AlCp adsorbed on Al-terminated RuAl(100) | rev-vdW-DF2 | ΔZPE_ads 0.02 eV | net charge of the adsorbed species by Bader analysis -0.13 e | work function change upon adsorption at one adsorbate per 1.07 nm² -0.48 eV | highest unscaled harmonic adsorbate frequency ω_max 3153 1/cm
cyclo-[C(CHCH3)CHCHCHCH] on Si-terminated NiSi2(111) | rev-vdW-DF2 | ΔZPE_ads 0.03 eV | net charge of the adsorbed species by Bader analysis -1.01 e | work function change upon adsorption at one adsorbate per 1.15 nm² -0.59 eV | highest unscaled harmonic adsorbate frequency ω_max 3123 1/cm
Hacac/Ru(10-11), Hacac: acetylacetone (enol) | rev-vdW-DF2 | ΔZPE_ads -0.04 eV | net charge of the adsorbed species by Bader analysis -0.72 e | work function change upon adsorption at one adsorbate per 0.93 nm² -0.76 eV | highest unscaled harmonic adsorbate frequency ω_max 2991 1/cm
CH3CH2CH3 adsorbed on Si-terminated C49-TiSi2(021) (axes a < c < b) | rev-vdW-DF2 | ΔZPE_ads 0.01 eV | net charge of the adsorbed species by Bader analysis -0.04 e | work function change upon adsorption at one adsorbate per 1.36 nm² -0.07 eV | highest unscaled harmonic adsorbate frequency ω_max 2999 1/cm
HN(CH3)2 adsorbed on Mo(110) | rev-vdW-DF2 | ΔZPE_ads 0.05 eV | net charge of the adsorbed species by Bader analysis 0.00 e | work function change upon adsorption at one adsorbate per 1.12 nm² -0.86 eV | highest unscaled harmonic adsorbate frequency ω_max 3277 1/cm
MoOCl3 adsorbed on Si-terminated tetragonal MoSi2(112) | rev-vdW-DF2 (remark: some starts fell apart, so it may be short-lived) | ΔZPE_ads 0.03 eV | net charge of the adsorbed species by Bader analysis -2.27 e | work function change upon adsorption at one adsorbate per 1.24 nm² 0.71 eV | highest unscaled harmonic adsorbate frequency ω_max 652 1/cm
F adatom on W(110) | rev-vdW-DF2 | ΔZPE_ads 0.04 eV | net charge of the adsorbed species by Bader analysis -0.71 e | work function change upon adsorption at one adsorbate per 1.14 nm² 0.06 eV | highest unscaled harmonic adsorbate frequency ω_max 398 1/cm
SiI4/Mo5Si3(110) (Si-terminated) | rev-vdW-DF2 | ΔZPE_ads 0 eV | net charge of the adsorbed species by Bader analysis -0.56 e | work function change upon adsorption at one adsorbate per 1.01 nm² -0.14 eV | highest unscaled harmonic adsorbate frequency ω_max 297 1/cm
CH3Cl adsorbate on the Co/Si-terminated CoSi2(110) facet | rev-vdW-DF2 | ΔZPE_ads 0.03 eV | net charge of the adsorbed species by Bader analysis 0.03 e | work function change upon adsorption at one adsorbate per 1.21 nm² -0.60 eV | highest unscaled harmonic adsorbate frequency ω_max 3088 1/cm
RhF4 adsorbate on the Al/Rh-terminated RhAl(110) facet | rev-vdW-DF2 | ΔZPE_ads 0.02 eV | net charge of the adsorbed species by Bader analysis -2.24 e | work function change upon adsorption at one adsorbate per 1.01 nm² 0.31 eV | highest unscaled harmonic adsorbate frequency ω_max 386 1/cm
adsorbed Si(CH3)3(N(C(CH3)(NCH3))(CH3)) on the Ir(111) surface | rev-vdW-DF2 | ΔZPE_ads 0.04 eV | net charge of the adsorbed species by Bader analysis -0.14 e | work function change upon adsorption at one adsorbate per 1.61 nm² -1.31 eV | highest unscaled harmonic adsorbate frequency ω_max 3060 1/cm
Ni(iPr-amd)2 adsorbed on Al/Ni-terminated NiAl(110), iPr-amd: N,N'-diisopropylacetamidinate | rev-vdW-DF2 | ΔZPE_ads 0 eV | net charge of the adsorbed species by Bader analysis -0.90 e | work function change upon adsorption at one adsorbate per 1.64 nm² -1.33 eV | highest unscaled harmonic adsorbate frequency ω_max 3050 1/cm
SiH3Cl adsorbate on the Co/Si-terminated CoSi(100) facet | rev-vdW-DF2 | ΔZPE_ads 0.01 eV | net charge of the adsorbed species by Bader analysis -0.18 e | work function change upon adsorption at one adsorbate per 1.17 nm² 0.15 eV | highest unscaled harmonic adsorbate frequency ω_max 2125 1/cm
IrF5 adsorbate on the Al/Ir-terminated IrAl(110) facet | rev-vdW-DF2 (remark: some starts fell apart, so it may be short-lived) | ΔZPE_ads 0.02 eV | net charge of the adsorbed species by Bader analysis -2.15 e | work function change upon adsorption at one adsorbate per 1.02 nm² 1.42 eV | highest unscaled harmonic adsorbate frequency ω_max 538 1/cm
TiBr4 adsorbate on the N/Ti-terminated TiN(100) facet | rev-vdW-DF2 | ΔZPE_ads 0.02 eV | net charge of the adsorbed species by Bader analysis -0.80 e | work function change upon adsorption at one adsorbate per 1.07 nm² 1.24 eV | highest unscaled harmonic adsorbate frequency ω_max 322 1/cm
CH2CNH/TaSi2(10-12) (Si-terminated) | rev-vdW-DF2 | ΔZPE_ads 0.11 eV | net charge of the adsorbed species by Bader analysis -1.57 e | work function change upon adsorption at one adsorbate per 1.53 nm² -0.48 eV | highest unscaled harmonic adsorbate frequency ω_max 3369 1/cm
HCN adsorbed on Al/Sc-terminated Al3Sc(111) | rev-vdW-DF2 | ΔZPE_ads 0.03 eV | net charge of the adsorbed species by Bader analysis -2.71 e | work function change upon adsorption at one adsorbate per 1.16 nm² -0.16 eV | highest unscaled harmonic adsorbate frequency ω_max 2870 1/cm
CH3CHCH2/Rh(111) adsorption system | rev-vdW-DF2 | ΔZPE_ads 0.02 eV | net charge of the adsorbed species by Bader analysis -0.01 e | work function change upon adsorption at one adsorbate per 1.01 nm² -0.70 eV | highest unscaled harmonic adsorbate frequency ω_max 3044 1/cm
CH2NCCH adsorbate on the Al/Co-terminated CoAl(110) facet | rev-vdW-DF2 | ΔZPE_ads 0.03 eV | net charge of the adsorbed species by Bader analysis -1.60 e | work function change upon adsorption at one adsorbate per 0.91 nm² -0.24 eV | highest unscaled harmonic adsorbate frequency ω_max 2980 1/cm
CO2 adsorbate on the Hf/N-terminated HfN(100) facet | rev-vdW-DF2 (remark: the program warned about an electronic state) | ΔZPE_ads 0 eV | net charge of the adsorbed species by Bader analysis -1.16 e | work function change upon adsorption at one adsorbate per 1.03 nm² 0.73 eV | highest unscaled harmonic adsorbate frequency ω_max 1530 1/cm
atomic F adsorbed on Al-terminated θ-CuAl2(001) | rev-vdW-DF2 | ΔZPE_ads 0.05 eV | net charge of the adsorbed species by Bader analysis -0.91 e | work function change upon adsorption at one adsorbate per 1.46 nm² 0.32 eV | highest unscaled harmonic adsorbate frequency ω_max 554 1/cm
Ru(acac)3 adsorbed on Ru/Si-terminated CsCl-type RuSi(110), acac: acetylacetonate | rev-vdW-DF2 | ΔZPE_ads 0 eV | net charge of the adsorbed species by Bader analysis -0.86 e | work function change upon adsorption at one adsorbate per 1.7 nm² -1.38 eV | highest unscaled harmonic adsorbate frequency ω_max 3110 1/cm
ZnI2/Cu(111) adsorption system | rev-vdW-DF2 (remark: an adsorbate has partly split; close to its periodic image, so may depend on the cell's size; some starts fell apart, so it may be short-lived) | ΔZPE_ads 0 eV | net charge of the adsorbed species by Bader analysis -0.30 e | work function change upon adsorption at one adsorbate per 0.9 nm² -0.30 eV | highest unscaled harmonic adsorbate frequency ω_max 152 1/cm
PF3 adsorbed on Co(0001) | rev-vdW-DF2 | ΔZPE_ads 0.05 eV | net charge of the adsorbed species by Bader analysis -0.12 e | work function change upon adsorption at one adsorbate per 0.85 nm² 0.20 eV | highest unscaled harmonic adsorbate frequency ω_max 799 1/cm